Q: What does PBEsol give for TaNbP2 (space group Imm2) (Imm2 order with 50% unlike pairs)?
A: The total energy minus that of the Imm2 configuration in which 33% of pairs are unlike is -0.581 meV per atom.